Calculated properties

1. single silver atom on the (0001) face of zirconium: GGA-PBEsol (remark: the same calculation in r2SCAN+rVV10 missed its lab check on metal adatoms) E$_{ad}$, free-atom reference (negative for exothermic adsorption) -3.251 eV
2. a single Ru adatom on monolayer WS2 under 3% of biaxial tension: GGA-PBEsol (remark: the same calculation in r2SCAN+rVV10 missed its lab check on metal adatoms) E$_{ad}$, free-atom reference (negative for exothermic adsorption) -3.583 eV
3. lone Ag atom adsorbed on Ta(110) with both in-plane lattice constants expanded by 1.5%: RPBE (remark: the same calculation in r2SCAN+rVV10 missed its lab check on metal adatoms) E$_{ad}$, free-atom reference (negative for exothermic adsorption) -2.590 eV
4. a single W adatom on Al(111) with Cu in a quarter of its top layer: GGA-PBEsol (remark: the same calculation in r2SCAN+rVV10 missed its lab check on metal adatoms; a lower site may have been missed; the adatom is metastable, as it's lower once it enters or rearranges the surface; the added element's arrangement is assumed) E$_{ad}$, free-atom reference (negative for exothermic adsorption) -4.035 eV
5. isolated Cr atom on 2×1-reconstructed Si(100) with each dimer atom capped by one H: rev-vdW-DF2 (remark: the same calculation in r2SCAN+rVV10 missed its lab check on metal adatoms; the adatom is metastable, as it's lower once it enters or rearranges the surface; it lies within the top layers, so is no ordinary adatom) E$_{ad}$, free-atom reference (negative for exothermic adsorption) -1.686 eV
6. single aluminum adatom on gold (111) subjected to 1.5% in-plane biaxial compression: r2SCAN+rVV10 (remark: this method missed its lab check on metal adatoms) E$_{ad}$, free-atom reference (negative for exothermic adsorption) -3.564 eV
7. single Re adatom on monolayer MoTe$_{2}$: HSE06+D3(BJ)//r2SCAN+rVV10 (remark: the same calculation in r2SCAN+rVV10 missed its lab check on metal adatoms; the adatom is metastable, as it's lower once it enters or rearranges the surface) E$_{ad}$, free-atom reference (negative for exothermic adsorption) -1.497 eV
8. S monomer on bare TiC(100): r2SCAN+rVV10 (remark: not checked against measurements) E$_{ad}$, free-atom reference (negative for exothermic adsorption) -4.509 eV